{"formula": "amorphous InGaZnO4 (cooled at 3 K/ps)", "case": "O atom (bonded to 2 In, 1 Ga and 1 Zn at 2.02 to 2.20 Å), defect-free, quenched sample 3", "xc": "LAK on r2SCAN geometries", "remark": "such values missed their lab check; a learned potential made the glass", "¹⁷O C_Q [MHz]": 2.77}